According to GGA-PBEsol, NaNi2In2 (space group C2/m) has an average distance from the Na site to its 6 nearest neighbors of 3.075 Å.